First-principles data

Formula; System; Method; Remark; E_max of the proposed path vs. gas-phase reactant [eV]
dissociation step AlH(CH3)2(ad) → AlH(CH3)(ad) + CH3(ad) on Al/Co-terminated CoAl(110) precovered with 17.6 × 10¹⁴ Co atoms/cm²; 0.91 nm² cell; r2SCAN+rVV10//rev-vdW-DF2; "the same calculation in rev-vdW-DF2 missed its lab check on clean surfaces' barriers; the energy of spin polarization is rev-vdW-DF2's; a lower path, on which other bonds change too, may exist; no saddle, as the path falls straight to the products; the slab's lower magnetic state isn't used; a reactant or product has no intact minimum; further bonds break past the saddle"; -2.42
the reaction SiFI3* → SiFI2* + I* on Si/Ti-terminated C54-TiSi2(131) (axes a < b < c); -; RPBE//rev-vdW-DF2; "it probably has a faster way to split; no saddle, as the path falls straight to the products"; -1.04
the reaction SiH2Cl2* → SiHCl2* + H* on Ru/Si-terminated CsCl-type RuSi(110) precovered with 12.3 O per nm²; 0.97 nm² cell; RPBE//rev-vdW-DF2; "the layer has a lower arrangement that the search missed; the surface itself rearranges; the search may have missed a lower arrangement of the layer; may include a further rebuilding of the surface; any barrier to entering the layer is left out; no saddle, and the path may rise further"; 1.06
reaction Al(C2H5)3* → Al(C2H5)2* + C2H5* on Al-terminated RuAl(100) precovered with 1.9 PF3 per nm²; 1.07 nm² cell; rev-vdW-DF2; "this method missed its lab check on clean surfaces' barriers; no saddle, and the path may rise further"; -1.36
reaction NiCp(NO)* → Ni(NO)* + (Cp)* on Al-terminated NiAl(100); -; RPBE//rev-vdW-DF2; "it probably has a faster way to split; no saddle, and the path may rise further"; -1.90
reaction SiH3N(CH3)2* → N(CH3)2* + SiH3* on Ni/Si-terminated NiSi(111) precovered with 1.9 acac per nm²; 1.54 nm² cell, acac: acetylacetonate; r2SCAN+rVV10//rev-vdW-DF2; "the same calculation in rev-vdW-DF2 missed its lab check on clean surfaces' barriers; no saddle, and the path may rise further"; 0.05
surface reaction RuOF4_ads → RuOF3_ads + F_ads on Ru(0001) with 4.9 × 10¹⁴ cm⁻² of preadsorbed C2H5; 1.02 nm² cell; r2SCAN+rVV10//rev-vdW-DF2; "the same calculation in rev-vdW-DF2 missed its lab check on clean surfaces' barriers; the layer has a lower arrangement that the search missed; the layer rearranges into a higher form than its reference, and a lower one may exist; the search may have missed a lower arrangement of the layer; the barrier may be far too high, as the top wasn't joined to the reactant; any barrier to entering the layer is left out; no saddle, as the path falls straight to the products"; -5.02
reaction Rh(Me-amd)(CO)2* → Rh(CO)2* + Me-amd* on Rh(111) precovered with 11.4 Al per nm²; 1.57 nm² cell, Me-amd: N,N'-dimethylacetamidinate; r2SCAN+rVV10//rev-vdW-DF2; "the same calculation in rev-vdW-DF2 missed its lab check on clean surfaces' barriers; the layer has a lower arrangement that the search missed; the surface itself rearranges; the search may have missed a lower arrangement of the layer; no saddle, as the path falls straight to the products; the slab's lower magnetic state isn't used; the top lies below the separated reactants or products"; -4.37
the reaction MoCl4* → MoCl3* + Cl* on Si-terminated tetragonal MoSi2(112) precovered with 8.1 Cl per nm²; 1.24 nm² cell; RPBE//rev-vdW-DF2; "the layer has a lower arrangement that the search missed; the surface itself rearranges; may include a further rebuilding of the surface; no saddle, and the path may rise further"; 4.38
the reaction SiCl4* → SiCl3* + Cl* on Sc/Si-terminated ScSi(010) (axes c < a < b); -; RPBE//rev-vdW-DF2; "it probably has a faster way to split; no saddle, as the path falls straight to the products; a reactant or product has no intact minimum"; 0.09
reaction TiBr4* → TiBr3* + Br* on Al-terminated γ-TiAl(110) precovered with 3.7 CH3CH(CH2)CH3 per nm²; 1.37 nm² cell; RPBE//rev-vdW-DF2; "the surface itself rearranges; the layer rearranges into a higher form than its reference, and a lower one may exist; may include a further rebuilding of the surface; getting through the layer probably has a higher barrier; no saddle, as the path falls straight to the products"; 2.14
elementary step Zn(C2H5)2* → Zn(C2H5)* + C2H5* over Mo(110) at a (Cp) precoverage of 2.3 per nm²; 1.75 nm² cell; RPBE//rev-vdW-DF2; no saddle was found on the path; 0.47